| Crystal | Symmetry | Case | Method | Remark | Result |
|---|---|---|---|---|---|
| the reaction CH3CNHCH3* → CH3CNHCH2* + H* on Ru(0001) | - | - | rev-vdW-DF2 | - | d(C–H) at the transition state for the bond being cleaved 1.49 Å; transition-state imaginary-mode wavenumber with immobile slab atoms, sign dropped 973 cm^-1; q_ads(TS), net Bader charge -0.41 e; ZPE difference between transition state and initial state -0.17 eV |
| solid Sc(C7H9O2)3 (C7H9O2 has SMILES CC(=O)C1=C([O-])CCC1) | - | hypothetical molecular crystal, P21/c, primitive cell containing 4 f.u., structure prototype: the Al analog | r²SCAN+rVV10//rev-vdW-DF2 | the same calculation in rev-vdW-DF2 missed its lab check on differences between like compounds | electronic energy change on sublimation (no vibrational terms) 196.1 kJ mol⁻¹; Δ_subH at 298 K (approximated by static Δ_subE − 2RT) 191.1 kJ mol⁻¹ |
| an isolated pair of neutral V and Ru atoms | - | lowest electronic state found, classical scattering by the repulsive part of the potential, by centre-of-mass energy | scalar-relativistic ωB97M-V | not checked against measurements | σm at 100 eV 3.54 Å²; σm at 300 eV 2.33 Å²; σm at 1000 eV 1.34 Å²; σm at 3000 eV 0.697 Å² |
| unsupported 6-cation-layer Hf0.5Zr0.5O2 (100) slab cleaved from the monoclinic P21/c phase | - | alternating Hf and Zr planes, 2 O replaced by NH per 27 Å² cell on each surface | one-shot HSE06 on r²SCAN+rVV10 orbitals and geometries | not checked against measurements | surface energy (mean of both faces, relative to the crystal and free NH3 and H2O at 0 K) 2.65 J m⁻²; total energy referenced to the monoclinic (P21/c) bulk crystal and isolated NH3 and H2O at T = 0 K 756.2 meV per cation; surface functionalization energy per O replaced by NH (from the bare film, reactant NH3, byproduct H2O, negative if downhill) 0.798 eV |
| wurtzite AlN | P63mc | Cr on Al's site | r²SCAN with HSE06 band edges | a charge may not be stable; this method missed its lab check | q_max (stable charge states) 3 e |
| single Na atom on suspended monolayer h-BN with a six-atom nanopore (one ring missing) | - | - | rev-vdW-DF2 on r²SCAN+rVV10 geometries | the same calculation in r2SCAN+rVV10 missed its lab check | depth of the deepest binding site below the free-atom energy (positive if bound) 2.99 eV; relative energy of the deepest site (zero: adatom on pristine sheet) -2.83 eV |
| Mo | Im-3m | - | r²SCAN + spin-orbit coupling + Boltzmann transport | - | phonon-limited electron mean free path at 295 K, calculated as ρλ divided by the phonon-limited resistivity 11.8 nm; current-weighted electron MFP at 295 K 13.6 nm |
| PdAl | P213 | Al vacancy | PBEsol + defect scattering theory | not checked against measurements | residual resistivity increase per at.% of defects, dilute limit 53.1 μΩ cm per at.% |
| bare Ir(111) surface | - | O atom (bonded to C, and to Ir of the surface; accepting an H bond from O) of intact adsorbed hexafluoroacetylacetone (enol), coverage 0.98 × 10¹⁴ cm⁻² | PBEsol ΔSCF on r²SCAN+rVV10 geometries | its lab check passed, but had no case like this | oxygen 1s electron binding energy below the Fermi level after calibration against a single experimental peak 530.63 eV |
| aqueous Ga–As oxidation reaction between H2O2 and the Ga(OH)2(H2O)–AsH2 molecular cluster model of GaAs | - | 1 further explicit water, etchant at 1 mol/L, multistep oxidation | ωB97M-V/SMD//B3LYP-D4 | this method missed its lab check; probably too high, as this functional overestimates saddles with a long O-O bond; includes the metal's uptake of water; the metal may hold too few waters | Gibbs energy of the first transition state relative to the separated reactants (As-O forms, O-O breaks and 2 H transfers, 25 °C) 117.2 kJ/mol |
| clean Si(001)-(2×1) surface, εxx = εyy = −1.5% | - | reaction Si2H6(g) → SiH3* + SiH3* (dissociative adsorption; the two halves go to facing atoms of two dimer rows) at whichever two nearby dimer atoms give the lowest path (bare Si and bare Si), in-plane supercell area 2.29 nm² | HSE06-D3(BJ)//r²SCAN+rVV10 | r2SCAN+rVV10 missed its lab check on barriers; a state with two lone dangling bonds may have a lower, spin-polarized form | barrier height referenced to the adsorbed state 0.45 eV; ETS relative to separated reactants -0.39 eV; backward reaction barrier 1.89 eV; effective energy barrier (largest climb from any state to any later state on the path) 0.45 eV |
| gas-phase reaction [Bi(OH)3]2 → 2 Bi(OH)3 | - | - | a collision-limit estimate on ωB97M(2)//PBE0-D3(BJ) | not checked against measurements | upper bound on log10(k∞/s⁻¹) at 200 °C 9.4; upper bound on log10(k∞/s⁻¹) at 300 °C 11.2; upper bound on log10(k∞/s⁻¹) at 400 °C 12.4 |
| monoclinic HfO2 | P21/c | Sr on Hf's site, net spin 2 μB at charge +2 and 1 μB at charge +1, in a metastable form at charge +2 | hybrid DFT (HSE06) | such values missed their lab check | 1D effective phonon energy ħΩ, charge +2, +2/+1 CCD 24 meV; reorganisation energy λ for q = +1, starting at the q = +2 equilibrium geometry 1.46 eV; Huang-Rhys parameter for charge state +1, from the relaxed geometry of charge state +2 45; 1D effective phonon energy ħΩ, charge +1, +2/+1 CCD 28 meV; emission FWHM at 0 K for electron capture in charge state +2 0.57 eV |
| 4H-silicon carbide | - | antisite carbon on the silicon sublattice adjacent to substitutional germanium on the silicon site, 4H polytype, charge 0, Cs symmetry, local vibrational mode: the 3rd highest of 4, in a phonon gap | RPBE at r²SCAN's lattice | its lab check passed, but had no case like this | vibrational frequency in the harmonic approximation 701 cm^-1 |
| gas-phase dissociative ionization e⁻ + TaCl4(OSiMe3) → TaCl3(OSiMe3)⁺ + Cl + 2 e⁻ | - | - | r²SCAN-D4//ωB97X-D3(BJ) | not checked against measurements | reaction threshold energy from thermochemistry at 0 K 10.11 eV |
| wurtzite gallium nitride | - | substitutional chromium on the gallium site, most stable geometry for each charge state | DD-r²SCAN | not checked against measurements | lowest principal value of the force dipole tensor at defect charge q = 0 (positive when it dilates the crystal) -0.7 eV; intermediate principal elastic dipole component, charge 0 (sign convention: positive = expansive) 1.2 eV; P1 in the 0 charge state (elastic dipole principal values ordered P1 ≥ P2 ≥ P3, positive for dilatation of the crystal) 5.2 eV |
| a-InGaZnO (In:Ga:Zn = 1:1:4) | - | O atom (bonded to 1 Ga and 3 Zn; 3.31 Å from the defect) at an O vacancy (charge +2; the missing O was bonded to 1 In and 3 Zn; nearest metals Zn at 2.4 Å, Zn at 2.4 Å, Zn at 2.4 Å, In at 2.6 Å and Zn at 3.1 Å) | DFT (r2SCAN) | such values missed their lab check; a learned potential made the glass; includes a lasting rearrangement of the glass; the sign means little, as η is near 1 | NQCC C_Q for ¹⁷O -1.37 MHz; ηQ 0.96 |
| gas-phase reaction Se(hmds)2 → Se(hmds) + hmds | - | hmds: bis(trimethylsilyl)amido | PBE0-D3(BJ) | - | Se-N bond length to the leaving ligand in the reactant 1.857 Å; overall Wiberg-Mayer bond order between the leaving ligand and the rest of the complex 0.93; k_rel (relaxed force constant) of the bond undergoing dissociation 277 N/m; total Bader charge of the departing ligand in the reactant complex -0.35 e; vertical electronic dissociation energy (unrelaxed fragments) 260 kJ mol⁻¹ |
| amorphous InZnO_x (In/Zn = 1/3) | - | O atom (bonded to 1 In and 3 Zn; to 1 In and 4 Zn without the defect; 3.30 Å from the defect) at an O vacancy holding two H (charge +2; as one H on metal and a hydroxyl; the missing O was bonded to 1 In and 3 Zn; nearest metals Zn at 1.9 Å, Zn at 1.9 Å, In at 2.4 Å, Zn at 2.5 Å and Zn at 3.0 Å) | LAK on r²SCAN geometries | such values missed their lab check; a learned potential made the glass | NQCC C_Q for ¹⁷O 2.13 MHz |
| intermediate formed when WOF4 undergoes gas-phase ligand exchange with AlCl3 to yield WOClF3 and AlCl2F | - | S = 0, new bonds formed and old bonds not yet broken | PW6B95-D3(BJ)//ωB97X-D3(BJ) | not checked against measurements | relative enthalpy ΔH at 298 K (isolated reactants taken as zero) -106.1 kJ mol⁻¹ |
| uncovered (111) face of CoSi2 with a terminal silicon–cobalt–silicon trilayer | - | C atom (bonded to 3 H and C; C-C 1.53 Å; one of 2 alike) of intact adsorbed AlEt3, coverage 0.91 × 10¹⁴ cm⁻² | r²SCAN+rVV10 | at best metastable, as a reacted form is lower | internuclear distance of the carbon-hydrogen bond 1.09 Å; height h above the top non-H atom of the adsorbate-free slab 3.4 Å |
| near-interface regular Zn–O bond, a-Al2O3 on a-InGa3Zn2O8 | - | 0.5 Å into the amorphous InGa3Zn2O8 from interface 2, total charge 0, reaction: Zn-O + H2 → Zn-H + H-O | RPBE | one path at one site in one model; the H2 is bound to the site; the start is hardly a minimum; not checked against measurements | relative energy of the initial state (zero: separated neutral site and H2 gas molecule) 1.76 eV |
| gas-phase reaction B(OMe)3 + NH3 → B(NH2)(OMe)2 + MeOH | - | - | CCSD(T)//PBE0-D3(BJ) | not checked against measurements | heat of reaction at 298 K (ΔH, negative if exothermic) 38.7 kJ mol⁻¹ |
| bare TiN(100) versus amorphous Si3N4 with 4.3 NH2 and 4.3 NH per nm² | - | initial uptake of tricarbonyl(trimethylenemethane)ruthenium after the inhibitor butyltrihydroxysilane (100 Pa; a layer with a one-molecule gap in each cell wherever it stays), precursor at 10 Pa | transition-state theory on r²SCAN+rVV10 (no better than guessing on published processes) | this method missed its lab check on sticking probabilities; first steps on ideal surfaces, not a film's selectivity; one patch of a glass that a learned potential made; the slab has a lower form; this approach missed its lab check on selectivity; uptake on Si3N4 is rough; uptake on TiN(100) may be too low | log₁₀ of the uptake selectivity ratio, TiN(100) over Si3N4, at 150 °C -27.7; log₁₀ of the uptake selectivity ratio, TiN(100) over Si3N4, at 250 °C -22.8; log₁₀ of the uptake selectivity ratio, TiN(100) over Si3N4, at 350 °C -19.5 |
| non-crystalline SiO2 with 4.1 surface OH groups per square nanometer | - | reaction O-H* + Ru(tmm)(CO)3 → O-Ru(CO)3(tmm·H)* (Ru(tmm)(CO)3 = tricarbonyl(trimethylenemethane)ruthenium) at a full inhibitor layer of tris(dimethylamino)(methyl)silane (bound by SiMe(NMe2)3 + H* → SiC5H15N2* + C2H7N; 1.4 per nm²), less one molecule per cell,, 1.45 nm² surface unit cell, gas-phase pressure of 10 Pa | transition-state theory on optB88-vdW//r²SCAN+rVV10 | not checked against measurements; one patch of a glass that a learned potential made; the slab has a lower form; with estimated vibrations | Arrhenius activation energy referenced to the adsorbed state at 250 °C 0.91 eV; log10 of the forward rate constant from the adsorbed state (s⁻¹) at 250 °C 3.5; log10 of the back-reaction rate constant in s⁻¹ at 250 °C -0.5; log₁₀ of the forward reaction rate per surface site (s⁻¹) at 250 °C, back reaction ignored -1.5 |
| O-site vacancy in the amorphous phase of In2O3 | - | mean across sites | HSE06 (relaxed in HSE06) + transition-state theory with r²SCAN prefactors | a learned potential made the glass; not checked against measurements | log10 of the vacancy hop rate (s⁻¹), lowest-barrier hop, charge state +2, 100 °C 4.4; log10 of the vacancy hop rate (s⁻¹), lowest-barrier hop, charge state +2, 250 °C 6.8; log10 of the vacancy hop rate (s⁻¹), lowest-barrier hop, charge state +2, 400 °C 8.1 |
| a C dangling bond (backed by three Si) near the interface of SiO2 on the polar faces of 4H-SiC (model 2) | - | 0.8 Å into the 4H-SiC from interface 2, the C face, (000-1), of 4H-SiC against SiO2, total charge 0, reaction: C• + H2 → C-H + H | LC-ωPBE | one path at one site in one model; the same calculation in HSE06 missed its lab check | Ea,fwd 0.49 eV; activation energy for the reverse reaction, Ea,r 0.61 eV; reaction energy -0.12 eV |
| RhSi (rhodium silicide) | Pnma | hydrogen interstitial defect, preferred site, H chemical potential from H2(g) | RPBE on rescaled r²SCAN geometries | not checked against measurements | solution energy without ZPE correction 0.79 eV; dissolution energy with r2SCAN zero-point correction 0.81 eV |
| beta-Si3N4 | P63/m | C on Si's site next to P on Si's site, charge 0, spin 1/2, about C1 symmetry, nucleus: Si with 4 N at 1.72 to 1.74 Å, 2.52 Å from the atom with the most spin | r²SCAN on HSE06 geometries | - | integrated spin magnetization in the atom's Voronoi volume 0.034 electrons |
| B-doped layered hexagonal GaN (16.7% of cation sites, layers held flat) | - | Ga40B8N48 SQS supercell, one configuration, coherent with wurtzite (0001) at -1% biaxial strain | HSE06 on r²SCAN+rVV10 geometries | not checked against measurements | VBM relative to the wurtzite film's VBM (anion-aligned) -0.12 eV; anion-aligned CBM shift from the wurtzite film -0.39 eV |
| the gas-phase dissociation Co(CO)(NO)(PF3)⁺ → Co(NO)(PF3)⁺ + CO | - | - | ωB97M-V//ωB97X-D3(BJ) | not checked against measurements; spin-contaminated | fragmentation energy at 0 K 1.17 eV |
| Pt(CO)2⁻ + H2O⁺ ion-pair channel of gas-phase Pt(CO)2(OH2) under electron impact | - | - | r²SCAN-D4//ωB97X-D3(BJ) | not checked against measurements | reaction threshold energy from thermochemistry at 0 K 11.41 eV |